Computed values

| formula | symmetry | system | theory | remark | ionization potential [eV] |
|---|---|---|---|---|---|
| monoclinic Sn3SiS8 | C2/m | free-standing 2D crystal, 2 layers | HSE06@PBE | - | 7.12 |
| trigonal CuInP2Se6 | P-31c | free-standing 2D crystal, 1 layer | PBEsol+D3(BJ) | - | 4.97 |
| (001) MgSiO3 perovskite surface | - | 4.8 Å film | HSE06@PBE | - | 7.36 |
| rhombohedral InSbSeTe2 | R3m | free-standing 2D crystal, 1 layer | LDA | doubtful | 4.00 |
| (11-20) rhombohedral Ga4AlSb5 surface | R3m | 8.7 Å film | r2SCAN+D4 | - | 4.77 |
| (11-20) rhombohedral Y2Ni2BiSb surface | R3m | 8.9 Å film | LDA | - | 3.53 |
| Ga2SSe | - | free-standing 2D crystal | GGA-PBE | doubtful | 6.18 |
| InTe | - | free-standing 2D crystal | GGA-PBEsol | - | 5.49 |